{"formula": "Ga4AlBAs6", "sg": "P3m1", "xc": "GFN1-xTB (tight binding)", "remark": "without LO-TO splitting", "top optical phonon [cm⁻¹]": 587}
{"formula": "AlNi₆Zr", "sg": "P4/mmm, no. 123", "xc": "MACE-MPA-0 (machine-learned potential)", "remark": "without LO-TO splitting", "top optical phonon [cm⁻¹]": 288}
{"formula": "VLi₂CsO₄", "sg": "I4̄2m, no. 121", "xc": "PET-MAD-S 1.6 (machine-learned potential)", "remark": "without LO-TO splitting", "top optical phonon [cm⁻¹]": 820}
{"formula": "B19 IrMo", "sg": "Pmma, no. 51", "case": "uniaxial [001] strain of -1%", "xc": "MACE-MPA-0 (machine-learned potential)", "remark": "without LO-TO splitting", "top optical phonon [cm⁻¹]": 196}
{"formula": "IrCoZr₂La", "sg": "Cmcm, no. 63", "xc": "DFT-r2SCAN", "remark": "without LO-TO splitting", "top optical phonon [cm⁻¹]": 246}
{"formula": "CaAg2Zn2", "sg": "I4/mmm", "xc": "DFT (LDA)", "remark": "without LO-TO splitting", "top optical phonon [cm⁻¹]": 251}
{"formula": "Cd₄Mg₂S₃Se₃", "sg": "P3m1, no. 156", "case": "4.5 GPa", "xc": "DFT-r2SCAN", "remark": "without LO-TO splitting", "top optical phonon [cm⁻¹]": 400}
{"formula": "matlockite-type BaFBr", "xc": "DFT-r2SCAN", "remark": "without LO-TO splitting", "top optical phonon [cm⁻¹]": 265}